Calculated properties

orthorhombic B2Fe3Ni in Cmcm (+1% isotropic strain within the (001) plane) was studied in PBEsol, where its calculated band-gap energy equals 0.00 eV.